Q: What does HSE give for Cs₃I₆La (P4₂/m, tetragonal)?
A: The calculated band gap is 4.23 eV.

Q: What does GGA-PBE give for CCo₃Mn (Pm3̄m, cubic)?
A: The calculated band gap is 0.00 eV.

Task: estimate the HSEsol result for CsNaBaBr4 (Pnma).
Answer: calculated band gap 4.98 eV

Q: What does r²SCAN give for B₄MoU (Pbam, orthorhombic)?
A: The calculated band gap is 0.00 eV.